| Crystal | Space group | Case | Functional | Remark | ⁹⁹Tc Fermi contact coupling [MHz] | Technetium-99 anisotropic hyperfine coupling b (A∥ = a + 2b) [MHz] |
|---|---|---|---|---|---|---|
| alpha-Al2O3 | R-3c | technetium incorporated on the aluminum sublattice, charge +1, spin 3/2, about C3 symmetry, nucleus: Tc with 6 O at 1.96 to 2.00 Å, part of the defect and with the most spin | HSE | transition-metal guests' couplings missed their lab check; the orbital term is left out, and may be large | -343 | 2.01 |